DFT results

Within DFT-r2SCAN, triclinic CaAsP$_2$ [P$\bar{1}$, No. 2] is found to have a mean on site force constant (Ca) of 67 N/m, a mean on site force constant (As) of 140 N/m and a mean on site force constant (P) of 171 N/m.

monoclinic BiLaK$_2$Te$_4$ [P2/m, No. 10] was studied in r2SCAN+rVV10, where its mean on site force constant (K) equals 29 N/m, its mean on site force constant (La) equals 94 N/m, its mean on site force constant (Bi) equals 63 N/m and its mean on site force constant (Te) equals 64 N/m.

monoclinic C$_8$H$_8$Cl$_2$CoN$_2$S$_2$ [C2/c, No. 15] was studied in r2SCAN+rVV10, where its mean on site force constant (N) equals 865 N/m, its mean on site force constant (H) equals 245 N/m, its mean on site force constant (Co) equals 168 N/m, its mean on site force constant (C) equals 755 N/m, its mean on site force constant (S) equals 237 N/m and its mean on site force constant (Cl) equals 63 N/m.

Within DFT-r2SCAN, triclinic Sn$_5$O$_{10}$P$_2$ [P$\bar{1}$, No. 2] is found to have a mean on site force constant (Sn) of 173 N/m, a mean on site force constant (P) of 957 N/m and a mean on site force constant (O) of 284 N/m.

Within DFT-r2SCAN, dolomite-type BaSnB$_2$O$_6$ is found to have a mean on site force constant (Ba) of 92 N/m, a mean on site force constant (Sn) of 447 N/m, a mean on site force constant (B) of 615 N/m and a mean on site force constant (O) of 329 N/m.

Within r2SCAN+rVV10, monoclinic Sn$_5$Se$_6$ [C2/m, No. 12] is found to have a mean on site force constant (Sn) of 60 N/m and a mean on site force constant (Se) of 54 N/m.

langasite-type CTAS was studied in DFT-r2SCAN, where its mean on site force constant (Ca) equals 107 N/m, its mean on site force constant (Al) equals 420 N/m, its mean on site force constant (Ta) equals 558 N/m, its mean on site force constant (Si) equals 760 N/m and its mean on site force constant (O) equals 294 N/m.

Within DFT-r2SCAN, SrSO4 [P6422] is found to have a mean on site force constant (Sr) of 116 N/m, a mean on site force constant (S) of 1257 N/m and a mean on site force constant (O) of 361 N/m.

CoO [R-3m] was studied in r2SCAN+U, where its mean on site force constant (Co) equals 169 N/m and its mean on site force constant (O) equals 148 N/m.

Within DFT-r2SCAN, tetragonal Ag$_3$SbS$_4$ [I$\bar{4}$2m, No. 121] is found to have a mean on site force constant (Ag) of 42 N/m, a mean on site force constant (Sb) of 249 N/m and a mean on site force constant (S) of 114 N/m.

monoclinic CaBa$_2$B$_2$S$_6$ [C2/m, No. 12] was studied in DFT-r2SCAN, where its mean on site force constant (Ba) equals 52 N/m, its mean on site force constant (Ca) equals 90 N/m, its mean on site force constant (B) equals 290 N/m and its mean on site force constant (S) equals 149 N/m.

PdSO4 [C2/c] was studied in DFT-r2SCAN, where its mean on site force constant (Pd) equals 325 N/m, its mean on site force constant (S) equals 1115 N/m and its mean on site force constant (O) equals 364 N/m.

Within r2SCAN+U, rhombohedral AuFeF$_6$ [R$\bar{3}$, No. 148] is found to have a mean on site force constant (Fe) of 311 N/m, a mean on site force constant (Au) of 364 N/m and a mean on site force constant (F) of 115 N/m.

rhombohedral Cd$_4$HgS$_5$ [R3m, No. 160] was studied in r2SCAN+rVV10, where its mean on site force constant (Hg) equals 72 N/m, its mean on site force constant (Cd) equals 98 N/m and its mean on site force constant (S) equals 124 N/m.

Within DFT-r2SCAN, cubic MnCo$_3$Te$_4$ [P$\bar{4}$3m, No. 215] is found to have a mean on site force constant (Co) of 101 N/m, a mean on site force constant (Mn) of 108 N/m and a mean on site force constant (Te) of 110 N/m.

Within DFT-r2SCAN, skutterudite Ir$_2$Sn$_3$Se$_3$ [R$\bar{3}$, No. 148] is found to have a mean on site force constant (Sn) of 175 N/m, a mean on site force constant (Ir) of 269 N/m and a mean on site force constant (Se) of 148 N/m.

Within DFT-r2SCAN, tetragonal CuYOTe [P4/nmm, No. 129] is found to have a mean on site force constant (Y) of 176 N/m, a mean on site force constant (Cu) of 40 N/m, a mean on site force constant (O) of 166 N/m and a mean on site force constant (Te) of 104 N/m.

Ga4SiO8 [C2/m] was studied in DFT-r2SCAN, where its mean on site force constant (Ga) equals 349 N/m, its mean on site force constant (Si) equals 415 N/m and its mean on site force constant (O) equals 290 N/m.

monoclinic silicon arsenide was studied in r2SCAN+rVV10, where its mean on site force constant (Si) equals 218 N/m and its mean on site force constant (As) equals 166 N/m.

Within DFT-r2SCAN, tetragonal Zn$_4$O$_3$S [I$\bar{4}$2m, No. 121] is found to have a mean on site force constant (Zn) of 151 N/m, a mean on site force constant (O) of 183 N/m and a mean on site force constant (S) of 195 N/m.

Li2UO4 [Pnma] was studied in DFT-r2SCAN, where its mean on site force constant (Li) equals 61 N/m, its mean on site force constant (U) equals 658 N/m and its mean on site force constant (O) equals 171 N/m.

Within DFT-r2SCAN, orthorhombic SnAl$_2$O$_4$ [Ama2, No. 40] is found to have a mean on site force constant (Al) of 444 N/m, a mean on site force constant (Sn) of 161 N/m and a mean on site force constant (O) of 270 N/m.

hexagonal InPdY [P$\bar{6}$2m, No. 189] was studied in DFT-r2SCAN, where its mean on site force constant (Y) equals 83 N/m, its mean on site force constant (Pd) equals 80 N/m and its mean on site force constant (In) equals 96 N/m.

Within DFT-r2SCAN, tetragonal ZrHfC$_2$ [P4/mmm, No. 123] is found to have a mean on site force constant (Hf) of 274 N/m, a mean on site force constant (Zr) of 292 N/m and a mean on site force constant (C) of 214 N/m.

Within r2SCAN+rVV10, tetragonal SnMnAg$_2$Te$_4$ [I$\bar{4}$2m, No. 121] is found to have a mean on site force constant (Ag) of 55 N/m, a mean on site force constant (Mn) of 82 N/m, a mean on site force constant (Sn) of 139 N/m and a mean on site force constant (Te) of 104 N/m.

Within r2SCAN+rVV10, monoclinic AlTe (aluminum monotelluride) [C2/m, No. 12] is found to have a mean on site force constant (Al) of 130 N/m and a mean on site force constant (Te) of 106 N/m.

Within DFT-r2SCAN, brannerite-type zinc metavanadate [C2/m, No. 12] is found to have a mean on site force constant (Zn) of 119 N/m, a mean on site force constant (V) of 632 N/m and a mean on site force constant (O) of 251 N/m.

Within DFT-r2SCAN, YCu2 [Imma] is found to have a mean on site force constant (Y) of 86 N/m and a mean on site force constant (Cu) of 78 N/m.

Within DFT-r2SCAN, eta-Co$_6$W$_6$C is found to have a mean on site force constant (W) of 216 N/m, a mean on site force constant (Co) of 200 N/m and a mean on site force constant (C) of 279 N/m.

Within DFT-r2SCAN, D024 Pd$_3$Zr [P6$_3$/mmc, No. 194] is found to have a mean on site force constant (Zr) of 131 N/m and a mean on site force constant (Pd) of 138 N/m.

Within DFT-r2SCAN, cubic ZnAg$_2$Mg [Fm$\bar{3}$m, No. 225] is found to have a mean on site force constant (Mg) of 79 N/m, a mean on site force constant (Ag) of 62 N/m and a mean on site force constant (Zn) of 60 N/m.

LiZnPO4·H2O [Pna21] was studied in DFT-r2SCAN, where its mean on site force constant (Li) equals 84 N/m, its mean on site force constant (Zn) equals 196 N/m, its mean on site force constant (H) equals 281 N/m, its mean on site force constant (P) equals 1020 N/m and its mean on site force constant (O) equals 395 N/m.